HISS+SOC predicts that the monoclinic SnPbS2 (010) surface (space group C2/m) (t_film = 4.1 Å) (remark: doubtful: it includes the strain energy of another functional's geometry) has a surface energy per unit area of 0.1 J m⁻².
PET-OMAD-S (machine-learned potential) gives the (001) surface of WPt3 (space group Pmmn) (9.7 Å film) a surface energy per unit area of 2.0 J m⁻².
PBEsol gives the tetragonal Rh5ZrSc4 (110) surface (space group P4/mmm) (t_film = 9.0 Å) a surface energy per unit area of 1.8 J m⁻².
PBEsol gives tetragonal Pt6MnY (space group P4/mmm) a DOS near EF (about ±0.4 eV) of 0.749 states/eV per atom, an electron spin polarization in an energy window around EF of 17.58 % and a maximum local spin moment of 3.795 μB.
r2SCAN gives Hg2Zn3SeS3Te (space group Pm) an atomic volume of 25 Å³/atom.
PBEsol gives the (001) surface of CaPtGe (space group P21/c) (3.5 Å film) a DOS near EF (about ±0.2 eV) of 0.523 states/eV per atom.
PBEsol gives a neutral Ba vacancy defect (Vac_Ba) (4-fold site) in orthorhombic Ba5SbP2 (space group Fmmm) (32-site supercell, all Δμ = 0 relative to the elemental phases) a defect formation enthalpy ΔHf of 0.9 eV.
SCAN+rVV10 predicts that tetragonal CrZrB (space group P4/nmm) has a ΔEf of -0.4 eV per atom.
rVV10 predicts that the (110) surface of Hf3Cu (space group P4/mmm) (11.0 Å film) has a calculated E_gap of 0.0 eV.
PBEsol predicts that Te-site Se (Se_Te) in hexagonal Y4As3Te (space group P63/mmc) (1-in-6 replacement) has a substitution energy of -0.6 eV.
HISS predicts that chalcopyrite CuInS2 (space group I-42d) has a calculated largest gap near EF of 1.926 eV and a calculated highest occupied to lowest unoccupied eigenvalue gap of 1.926 eV. Experiment gives it a band gap of 1.5 eV (chalcopyrite, 298 K).
r2SCAN+SOC predicts that a neutral La vacancy defect (Vac_La) in orthorhombic AgLaCaSi3 (space group Fmmm) (24-site supercell, all Δμ = 0 relative to the elemental phases) has a defect formation enthalpy ΔHf of 3.9 eV.
TM gives Bi-site Hf (Hf_Bi) in rhombohedral GeBi2Te4 (space group R-3m) (1-in-8 replacement) (remark: doubtful: it includes the strain energy of another functional's geometry) a substitution energy of -0.7 eV.
LAK predicts that Cl substituting for O in BaCu2O4 (space group I41/a) (1 in 16) has a M_tot per cell of 1 μB and a maximum local spin moment of 0.468 μB.
r2SCAN+D3(BJ)-ATM predicts that the (110) surface of V2Pd3 (space group I4/mmm) (3.8 Å film) has a DOS near EF (about ±0.2 eV) of 1.156 states/eV per atom.
HISS+SOC gives the tetragonal SnSrLi2Se4 (100) surface (space group I-42m) (t_film = 10.5 Å) an ionisation energy of 7.1 eV.
optB88-vdW predicts that tetragonal PdTi2Ge2 (space group P4/mbm) has a DOS near EF (about ±0.4 eV) of 0.716 states/eV per atom.
SG4 gives Si-site Te (Te_Si) in B20 ruthenium monosilicide (1-in-16 replacement) a calculated highest occupied to lowest unoccupied eigenvalue gap of 0.000 eV.
SevenNet-0 (machine-learned potential) gives Mn substituting for Mg (site 1 of 2) in Mg3Pt12Ge (space group P4/mmm) (1 in 6) a substitution energy of 0.9 eV.
HSEsol gives the trigonal Cd2MgSe2Te (11-20) surface (space group P3m1) (t_film = 6.6 Å) a calculated E_gap of 2.5 eV.
PBEsol predicts that V3PtN (space group C2/m) has a DOS near EF (about ±0.2 eV) of 0.834 states/eV per atom.
MS2 gives orthorhombic HgCd3SeS3 (space group Amm2) an average electron effective mass of 0.08 m₀.
PBEsol gives monoclinic Cd4Mg2SeS4Te (space group Cm) a directionally averaged hole effective mass (harmonic mean) of 0.440 m₀ and an enthalpy of mixing ΔH_mix from the Cm end members Mg2Cd4Se5Te and Mg2Cd4S5Te of 1.003 meV/atom.
r2SCAN gives Zr-site Sb (Sb_Zr) in zircon (ZrSiO4) (1-in-8 replacement) a M_tot per cell of 1 μB and a maximum local spin moment of 0.271 μB.